DFT results

| Formula | Space group | System | Functional | Remark | Result |
|---|---|---|---|---|---|
| EuAg23MgRh7F48 | P1 | - | r²SCAN | - | formation energy -1.6 eV per atom |
| Nb2B2As | #59 | - | r²SCAN | - | computed energy gap 0.0 eV |
| CoPt2Cu | R-3m | (0001) surface | RPBE | on the Cu side of (0001), next to Cu | dissociative chemisorption energy of O2 with fragments on neighbouring sites at the RPBE level -2.31 eV |
| Ni2SnO4 | #227 | - | r²SCAN+U+rVV10 | - | formation energy -1.5 eV per atom |
| Cu6Be17Ga | #160 | (0001)-oriented surface, slab: large | r²SCAN | - | r²SCAN adsorption energy of Cl -1.85 eV; *OH adsorption energy ΔE from r2SCAN -2.16 eV; atomic chlorine adsorption energy minus OH adsorption energy from the r²SCAN meta-GGA 0.31 eV |
| HfCoAuZn | I-4m2 | (101) surface | r²SCAN | - | specific surface energy 2.0 J m⁻² |
| Rb2GdScO4 | P2/m | - | HSE | - | computed energy gap 4.7 eV |
| HfZr2Ni2 | C2/m | (20-1) surface, no spin | r²SCAN | - | specific surface energy 1.9 J m⁻² |